PBEsol on HSE06 bands with spin–orbit coupling run on ordered Ga0.5Al0.5N (space group P3m1) (remark: doubtful) finished: orientation-averaged mobility of holes at 300 K = 43.64 cm²/Vs, basal-plane μ_p at 300 K = 54.49 cm²/Vs, hole mobility along the c axis at 300 K = 21.93 cm²/Vs [measured: Ga0.5Al0.5N (alloy, wurtzite, P63mc): hole mobility 2.7 cm²/(V s) (film, 2.2e+17 carriers per cm³, p-type, Mg-doped, on AlN/sapphire template)]
PBEsol on HSE06 bands with spin–orbit coupling run on MoN2 (space group P63/mmc), at 5 GPa finished: orientation-averaged mobility of holes at 300 K = 5675 cm²/Vs, basal-plane μ_p at 300 K = 5678 cm²/Vs, hole mobility along the c axis at 300 K = 5669 cm²/Vs